Calculated properties

r2SCAN meta-GGA predicts that titanium on the Ni sublattice at the Σ3 (111)[1-10] symmetric tilt grain boundary in NiAl with the CsCl structure (solute coverage 7.04 atoms/nm²) (remark: the solute changed the boundary's structure) has a shortest Ti-Ni distance of 2.62 Å, a shortest Ti-Al distance of 2.70 Å, a Bader charge of the Ti solute of 1.23 e and an expansion normal to the boundary, relative to the clean one of 0.42 Å.